DFT results

We ran DFT-r2SCAN on h-YFeO3 in P63cm and found that its largest atomic moment is 3.70 μB, its magnetisation is 0.00 T and its lead of parallel spins over the best other order is -204 meV per magnetic atom. Experimentally, YFeO3 (orthoferrite (perovskite), Pnma) has a saturation magnetisation of 0.0106 T (298 K, weak net moment of canted antiferromagnet).
When SrTaO3(SO4) in R-3m is calculated with DFT-r2SCAN (remark: the magnetic order is undecided), the largest atomic moment is 0.24 μB, the magnetisation is 0.09 T, the size of the spin polarisation at Fermi level is 100 % and the lead of parallel spins over the best other order is 2 meV per magnetic atom.
We ran DFT-r2SCAN on dhcp Co in P63/mmc and found that its largest atomic moment is 1.92 μB, its magnetisation is 1.94 T, its size of the spin polarisation at Fermi level is 59 % and its lead of parallel spins over the best other order is 148 meV per magnetic atom. When Co (hcp, P63/mmc) is measured, the saturation magnetisation is 1.76 T (298 K). When Co (phase not stated) is measured, the ordered moment is 1.71 μB (for Co, net of 3d and 4s parts, neutron diffraction).
We ran DFT-r2SCAN on triclinic La2AlCr2N5 (lanthanum aluminum chromium nitride) in P-1 (remark: the magnetic order is undecided) and found that its largest atomic moment is 2.44 μB, its magnetisation is 0.16 T, its size of the spin polarisation at Fermi level is 16 % and its lead of parallel spins over the best other order is -34 meV per magnetic atom.